Within HSE06, the V_Mo–Vac_Te defect complex in free-standing monolayer 2H-MoTe₂ (remark: such sites, shapes and spins missed their lab check) is found to have a V–Te bond length to the nearest neighbor (q = +1) of 2.61 angstrom, a V Bader charge, charge state +1 of 1.06 e, a V–Te bond length to the nearest neighbor (q = 0) of 2.62 angstrom, a V Bader charge, charge state 0 of 1.05 e, a V–Te bond length to the nearest neighbor (q = -1) of 2.56 angstrom and a V Bader charge, charge state -1 of 1.04 e.

Vanadium at the germanium position in rhombohedral GeTe was studied in HSE06, where its nearest-neighbor V-Te distance (charge state 0) equals 2.84 angstrom and its off-centre displacement of the V atom at charge 0 equals 0.22 angstrom.